Within PBE, orthorhombic Ba3B2As4 [P212121] is found to have a computed energy gap of 1.3 eV.

Within PBE+D4, trigonal In3AlGa2P6 [P31m] is found to have a hole conductivity effective mass (directional harmonic mean) of 0.245 m_0.

Within PBE, alpha-quartz SiO2 [P3221] (+3% biaxial strain parallel to (0001)) is found to have a strain energy of 4.760 meV per atom and a mean in-plane normal stress in the tension-positive convention of 2.225 GPa.

hcp Rh [P63/mmc] was studied in AM05 (remark: doubtful), where its density of states within about 0.2 eV of the Fermi energy equals 1.718 states/eV per atom.

Co3NiSi8 [C2/m] (+3% biaxial strain in the (100) plane, other dimensions held) was studied in PBEsol, where its avg. NN distance rNN equals 2.326 angstrom, its minimum first-shell distance around Co equals 2.307 angstrom and its maximum distance from Co to its first-shell neighbors equals 2.361 angstrom.

Within MACE-MPA-0 (machine-learned potential), trigonal ScCuS2 [P3m1] (uniaxial strain ∥ [0001]: -2.4%) is found to have a strain energy of 4.135 meV per atom and a uniaxial tensile stress (negative in compression) of -3.020 GPa.

Within optB86b-vdW, hexagonal NbGa2 [P6/mmm] is found to have a volume of 16 Å³ per atom.

Within MACE-MPA-0+D3(BJ) (machine-learned potential), cubic Sr2HfSnO6 [Fm-3m] is found to have a volume of 14 Å³ per atom.